Relaxed structures from a DFT study of AlH(CH3) adsorbed on Al-terminated Al3Ti(110) precovered with 6.4 I per nm²

They can include metastable forms and reference structures, such as a clean host or a free molecule. Learned potentials proposed many of the starting structures, and made any amorphous part.

A slab (Al67CH4I9Ti18), relaxed in rev-vdW-DF2 with the first 48 atoms held:
99
Lattice="10.842 0 0 -2.7105 12.9145 0 0 0 27.5" pbc="T T F"
Al 1.355 2.152 6
Al 4.066 2.152 6
Al 6.776 2.152 6
Al 9.487 2.152 6
Al -1.355 6.457 6
Al 1.355 6.457 6
Al 4.066 6.457 6
Al 6.776 6.457 6
Al -1.355 10.762 6
Al 1.355 10.762 6
Al 4.066 10.762 6
Al 6.776 10.762 6
Al 0 0 7.355
Ti 2.711 0 7.355
Al 5.421 0 7.355
Ti 8.132 0 7.355
Ti 0 4.305 7.355
Al 2.71 4.305 7.355
Ti 5.421 4.305 7.355
Al 8.132 4.305 7.355
Al 0 8.61 7.355
Ti 2.711 8.61 7.355
Al 5.421 8.61 7.355
Ti 8.131 8.61 7.355
Al 1.355 2.152 8.71
Al 4.066 2.152 8.71
Al 6.776 2.152 8.71
Al 9.487 2.152 8.71
Al -1.355 6.457 8.71
Al 1.355 6.457 8.71
Al 4.066 6.457 8.71
Al 6.776 6.457 8.71
Al -1.355 10.762 8.71
Al 1.355 10.762 8.71
Al 4.066 10.762 8.71
Al 6.776 10.762 8.71
Ti 0 0 10.066
Al 2.711 0 10.066
Ti 5.421 0 10.066
Al 8.132 0 10.066
Al 0 4.305 10.066
Ti 2.71 4.305 10.066
Al 5.421 4.305 10.066
Ti 8.132 4.305 10.066
Ti 0 8.61 10.066
Al 2.711 8.61 10.066
Ti 5.421 8.61 10.066
Al 8.131 8.61 10.066
Al 9.479 2.131 11.343
Al 1.335 2.133 11.412
Al 4.061 2.141 11.403
Al 6.783 2.138 11.368
Al -1.347 6.487 11.377
Al 1.357 6.46 11.406
Al 4.07 6.486 11.364
Al 6.771 6.475 11.358
Al -1.34 10.767 11.361
Al 1.353 10.767 11.361
Al 4.053 10.753 11.365
Al 6.769 10.753 11.424
Ti 5.391 4.306 12.699
Ti 2.692 0.035 12.822
Ti 2.727 8.585 12.844
Ti 8.15 8.599 12.835
Ti 5.398 12.909 12.82
Al 5.392 0.033 12.93
Ti -0.005 4.28 12.895
Al 2.732 4.322 12.892
Al 8.086 4.291 12.911
Al 0.026 8.618 12.863
Al 5.451 8.599 12.922
Al 8.099 12.868 12.911
Al 9.485 2.151 13.93
Al 6.649 2.271 13.999
Al 6.764 6.399 14.033
Al 9.493 6.395 13.98
Al -1.413 10.703 13.98
Al 1.366 10.76 13.976
Al 4.122 10.817 13.98
Al 4.059 6.418 14.057
Al 1.311 2.016 14.182
Al 4.028 2.184 14.191
H 1.275 3.948 14.194
Al 1.372 6.498 14.156
Al 6.772 10.741 14.244
Al -0.469 4.301 15.708
I 8.009 0.973 15.875
I 9.062 8.069 15.972
I 2.96 9.493 16.002
I -0.117 11.901 16.007
I 5.457 6.486 16.424
H 7.886 4.417 16.51
I 0.774 2.063 16.85
I 4.556 2.42 16.755
I 1.5 5.941 16.839
I 6.774 10.752 16.89
C 8.872 4.458 17
H 8.932 5.404 17.557
H 8.923 3.629 17.723

A slab (Al67CH4I9Ti18), relaxed in rev-vdW-DF2 with the first 48 atoms held:
99
Lattice="10.842 0 0 -2.7105 12.9145 0 0 0 27.5" pbc="T T F"
Al 1.355 2.152 6
Al 4.066 2.152 6
Al 6.776 2.152 6
Al 9.487 2.152 6
Al -1.355 6.457 6
Al 1.355 6.457 6
Al 4.066 6.457 6
Al 6.776 6.457 6
Al -1.355 10.762 6
Al 1.355 10.762 6
Al 4.066 10.762 6
Al 6.776 10.762 6
Al 0 0 7.355
Ti 2.711 0 7.355
Al 5.421 0 7.355
Ti 8.132 0 7.355
Ti 0 4.305 7.355
Al 2.71 4.305 7.355
Ti 5.421 4.305 7.355
Al 8.132 4.305 7.355
Al 0 8.61 7.355
Ti 2.711 8.61 7.355
Al 5.421 8.61 7.355
Ti 8.131 8.61 7.355
Al 1.355 2.152 8.71
Al 4.066 2.152 8.71
Al 6.776 2.152 8.71
Al 9.487 2.152 8.71
Al -1.355 6.457 8.71
Al 1.355 6.457 8.71
Al 4.066 6.457 8.71
Al 6.776 6.457 8.71
Al -1.355 10.762 8.71
Al 1.355 10.762 8.71
Al 4.066 10.762 8.71
Al 6.776 10.762 8.71
Ti 0 0 10.066
Al 2.711 0 10.066
Ti 5.421 0 10.066
Al 8.132 0 10.066
Al 0 4.305 10.066
Ti 2.71 4.305 10.066
Al 5.421 4.305 10.066
Ti 8.132 4.305 10.066
Ti 0 8.61 10.066
Al 2.711 8.61 10.066
Ti 5.421 8.61 10.066
Al 8.131 8.61 10.066
Al 9.479 2.131 11.343
Al 1.335 2.133 11.412
Al 4.061 2.141 11.403
Al 6.783 2.138 11.368
Al -1.347 6.486 11.377
Al 1.357 6.46 11.405
Al 4.07 6.485 11.364
Al 6.771 6.475 11.358
Al -1.341 10.767 11.36
Al 1.353 10.767 11.362
Al 4.053 10.753 11.364
Al 6.769 10.753 11.424
Ti 5.39 4.306 12.699
Ti 2.691 0.034 12.821
Ti 2.727 8.585 12.843
Ti 8.149 8.599 12.836
Ti 5.398 12.909 12.82
Al 5.391 0.033 12.93
Ti -0.005 4.28 12.896
Al 2.73 4.32 12.894
Al 8.086 4.291 12.911
Al 0.026 8.619 12.864
Al 5.45 8.599 12.922
Al 8.099 12.868 12.912
Al 9.484 2.15 13.93
Al 6.648 2.271 13.998
Al 6.763 6.399 14.033
Al 9.493 6.396 13.98
Al -1.414 10.703 13.979
Al 1.365 10.76 13.976
Al 4.122 10.817 13.979
Al 4.058 6.419 14.057
Al 1.311 2.017 14.181
Al 4.027 2.184 14.191
H 1.266 3.957 14.205
Al 1.372 6.5 14.154
Al 6.772 10.741 14.244
Al -0.468 4.301 15.708
I 8.009 0.97 15.874
I 9.056 8.065 15.974
I 2.961 9.496 16.003
I -0.119 11.9 16.006
I 5.454 6.484 16.425
H 7.886 4.437 16.506
I 0.774 2.064 16.849
I 4.556 2.417 16.755
I 1.497 5.945 16.838
I 6.774 10.752 16.891
C 8.871 4.458 16.998
H 8.943 5.396 17.568
H 8.911 3.619 17.71

A slab (Al67CH4I9Ti18), relaxed in rev-vdW-DF2 with the first 48 atoms held:
99
Lattice="10.842 0 0 -2.7105 12.9145 0 0 0 27.5" pbc="T T F"
Al 1.355 2.152 6
Al 4.066 2.152 6
Al 6.776 2.152 6
Al 9.487 2.152 6
Al -1.355 6.457 6
Al 1.355 6.457 6
Al 4.066 6.457 6
Al 6.776 6.457 6
Al -1.355 10.762 6
Al 1.355 10.762 6
Al 4.066 10.762 6
Al 6.776 10.762 6
Al 0 0 7.355
Ti 2.711 0 7.355
Al 5.421 0 7.355
Ti 8.132 0 7.355
Ti 0 4.305 7.355
Al 2.71 4.305 7.355
Ti 5.421 4.305 7.355
Al 8.132 4.305 7.355
Al 0 8.61 7.355
Ti 2.711 8.61 7.355
Al 5.421 8.61 7.355
Ti 8.131 8.61 7.355
Al 1.355 2.152 8.71
Al 4.066 2.152 8.71
Al 6.776 2.152 8.71
Al 9.487 2.152 8.71
Al -1.355 6.457 8.71
Al 1.355 6.457 8.71
Al 4.066 6.457 8.71
Al 6.776 6.457 8.71
Al -1.355 10.762 8.71
Al 1.355 10.762 8.71
Al 4.066 10.762 8.71
Al 6.776 10.762 8.71
Ti 0 0 10.066
Al 2.711 0 10.066
Ti 5.421 0 10.066
Al 8.132 0 10.066
Al 0 4.305 10.066
Ti 2.71 4.305 10.066
Al 5.421 4.305 10.066
Ti 8.132 4.305 10.066
Ti 0 8.61 10.066
Al 2.711 8.61 10.066
Ti 5.421 8.61 10.066
Al 8.131 8.61 10.066
Al 1.364 2.177 11.354
Al 4.061 2.175 11.372
Al 6.772 2.155 11.388
Al 4.079 6.449 11.367
Al 1.361 6.455 11.438
Al 6.774 6.462 11.365
Al 9.472 6.458 11.376
Al -1.345 10.748 11.367
Al 1.351 10.749 11.362
Al 4.063 10.731 11.407
Al 6.77 10.752 11.395
Al 9.48 2.176 11.454
Ti 2.714 0.018 12.701
Ti 8.127 0.009 12.694
Ti 5.418 4.26 12.849
Ti 8.139 8.657 12.848
Al 5.407 0.006 12.943
Ti -0.017 4.272 12.859
Al 2.686 4.291 12.933
Al 8.096 4.298 12.88
Al 0.029 8.63 12.939
Ti 2.733 8.613 12.852
Al 5.444 8.639 12.924
Al -2.692 12.885 12.899
Al 1.363 2.095 14.03
Al -1.293 6.411 13.994
Al 4.024 6.502 13.988
Al 6.785 6.468 13.983
Al -1.374 10.787 14.042
Al 1.363 10.808 14.029
Al 4.14 10.932 14.049
Al 4.073 2.115 14.072
Al 6.789 2.055 14.118
Al 6.769 10.864 14.146
Al 9.47 1.908 14.234
Al 1.367 6.457 14.26
H 9.886 1.004 15.757
I 9.654 4.006 15.987
I 5.298 5.223 16.017
I 8.371 7.786 16.005
I 3.416 9.329 15.997
I -0.062 11.041 16.401
I 2.643 2.274 16.466
I 1.423 6.426 16.894
I 6.653 1.276 16.986
I 6.787 11.036 17.083
Al 9.219 0.734 17.246
H 0.269 1.247 18.871
C 10.022 1.406 18.892
H 9.832 2.479 19.031
H 9.615 0.866 19.761

A slab (Al67CH4I9Ti18), relaxed in rev-vdW-DF2 with the first 48 atoms held:
99
Lattice="10.842 0 0 -2.7105 12.9145 0 0 0 27.5" pbc="T T F"
Al 1.355 2.152 6
Al 4.066 2.152 6
Al 6.776 2.152 6
Al 9.487 2.152 6
Al -1.355 6.457 6
Al 1.355 6.457 6
Al 4.066 6.457 6
Al 6.776 6.457 6
Al -1.355 10.762 6
Al 1.355 10.762 6
Al 4.066 10.762 6
Al 6.776 10.762 6
Al 0 0 7.355
Ti 2.711 0 7.355
Al 5.421 0 7.355
Ti 8.132 0 7.355
Ti 0 4.305 7.355
Al 2.71 4.305 7.355
Ti 5.421 4.305 7.355
Al 8.132 4.305 7.355
Al 0 8.61 7.355
Ti 2.711 8.61 7.355
Al 5.421 8.61 7.355
Ti 8.131 8.61 7.355
Al 1.355 2.152 8.71
Al 4.066 2.152 8.71
Al 6.776 2.152 8.71
Al 9.487 2.152 8.71
Al -1.355 6.457 8.71
Al 1.355 6.457 8.71
Al 4.066 6.457 8.71
Al 6.776 6.457 8.71
Al -1.355 10.762 8.71
Al 1.355 10.762 8.71
Al 4.066 10.762 8.71
Al 6.776 10.762 8.71
Ti 0 0 10.066
Al 2.711 0 10.066
Ti 5.421 0 10.066
Al 8.132 0 10.066
Al 0 4.305 10.066
Ti 2.71 4.305 10.066
Al 5.421 4.305 10.066
Ti 8.132 4.305 10.066
Ti 0 8.61 10.066
Al 2.711 8.61 10.066
Ti 5.421 8.61 10.066
Al 8.131 8.61 10.066
Al 6.789 2.137 11.366
Al 9.494 2.146 11.361
Al 1.345 2.154 11.357
Al 4.076 2.151 11.425
Al 1.367 6.446 11.412
Al 9.482 6.434 11.398
Al 4.086 6.451 11.351
Al 6.768 6.46 11.355
Al -1.358 10.781 11.385
Al 1.366 10.779 11.361
Al 4.072 10.781 11.366
Al 6.781 10.765 11.397
Ti 2.729 8.611 12.712
Al 10.819 0.008 12.841
Ti 0.049 4.309 12.797
Ti 5.449 4.304 12.812
Ti -0.006 12.905 12.821
Al 2.75 4.324 12.933
Al 8.181 4.265 12.905
Al 5.425 8.648 12.866
Al 2.691 12.911 12.925
Ti 5.417 12.88 12.855
Al 0.048 8.542 13.017
Ti 8.163 8.604 12.958
Al 6.909 6.443 13.929
Al 1.454 2.098 13.956
Al 9.523 2.144 13.991
Al 6.74 2.202 13.998
Al 4.015 6.563 13.969
Al 1.367 10.701 14.033
Al -1.337 10.755 13.989
Al -1.26 6.327 14.124
Al 4.062 10.741 14.064
Al 4.101 2.16 14.237
Al 1.395 6.463 14.201
Al 6.75 10.762 14.156
H 7.422 8.149 14.587
Al 8.744 8.792 15.823
I 5.457 5.503 15.936
I -1.012 12.564 15.915
I 7.983 0.901 16.012
I 0.267 3.326 15.991
I 2.654 10.876 16.432
I 8.932 6.143 16.785
I 1.966 6.692 16.755
I 6.484 9.978 16.847
I 4.181 2.167 16.873
H 0.177 9.019 17.07
C -0.861 9.306 17.29
H -0.895 10.37 17.544
H -1.19 8.73 18.169

A slab (Al66I9Ti18), relaxed in rev-vdW-DF2 with the first 48 atoms held:
93
Lattice="10.842 0 0 -2.7105 12.9145 0 0 0 27.5" pbc="T T F"
Al 1.355 2.152 6
Al 4.066 2.152 6
Al 6.776 2.152 6
Al 9.487 2.152 6
Al -1.355 6.457 6
Al 1.355 6.457 6
Al 4.066 6.457 6
Al 6.776 6.457 6
Al -1.355 10.762 6
Al 1.355 10.762 6
Al 4.066 10.762 6
Al 6.776 10.762 6
Al 0 0 7.355
Ti 2.711 0 7.355
Al 5.421 0 7.355
Ti 8.132 0 7.355
Ti 0 4.305 7.355
Al 2.71 4.305 7.355
Ti 5.421 4.305 7.355
Al 8.132 4.305 7.355
Al 0 8.61 7.355
Ti 2.711 8.61 7.355
Al 5.421 8.61 7.355
Ti 8.131 8.61 7.355
Al 1.355 2.152 8.71
Al 4.066 2.152 8.71
Al 6.776 2.152 8.71
Al 9.487 2.152 8.71
Al -1.355 6.457 8.71
Al 1.355 6.457 8.71
Al 4.066 6.457 8.71
Al 6.776 6.457 8.71
Al -1.355 10.762 8.71
Al 1.355 10.762 8.71
Al 4.066 10.762 8.71
Al 6.776 10.762 8.71
Ti 0 0 10.066
Al 2.711 0 10.066
Ti 5.421 0 10.066
Al 8.132 0 10.066
Al 0 4.305 10.066
Ti 2.71 4.305 10.066
Al 5.421 4.305 10.066
Ti 8.132 4.305 10.066
Ti 0 8.61 10.066
Al 2.711 8.61 10.066
Ti 5.421 8.61 10.066
Al 8.131 8.61 10.066
Al 1.364 2.166 11.36
Al 4.054 2.169 11.368
Al 6.764 2.152 11.411
Al 9.487 2.187 11.396
Al 4.082 6.446 11.374
Al 1.355 6.457 11.434
Al 6.776 6.457 11.374
Al 9.471 6.469 11.374
Al -1.343 10.746 11.367
Al 1.347 10.748 11.36
Al 4.066 10.728 11.396
Al 6.79 10.763 11.411
Ti 2.711 0.001 12.702
Ti 8.132 0 12.707
Ti -0.027 4.296 12.845
Ti 5.404 4.267 12.839
Ti 2.738 8.619 12.844
Ti 8.149 8.648 12.838
Al 5.412 0.029 12.931
Al 2.678 4.298 12.926
Al 8.099 4.28 12.914
Al 0.033 8.617 12.926
Al 5.454 8.636 12.913
Al -2.701 12.888 12.932
Al 1.329 2.109 14.02
Al -1.308 6.401 13.997
Al 4.02 6.514 13.997
Al 6.777 6.458 13.994
Al 1.383 10.808 14.019
Al 9.441 2.001 14.057
Al 4.075 2.133 14.066
Al -1.362 10.783 14.066
Al 4.112 10.915 14.057
Al 6.772 2.072 14.202
Al 6.782 10.843 14.202
Al 1.356 6.457 14.262
I 9.89 3.666 16.033
I 5.244 5.158 15.984
I 8.308 7.755 15.983
I 3.667 9.25 16.034
I 2.631 2.081 16.386
I 0.082 10.832 16.387
I 6.53 1.388 16.713
I 7.025 11.522 16.714
I 1.355 6.46 16.878
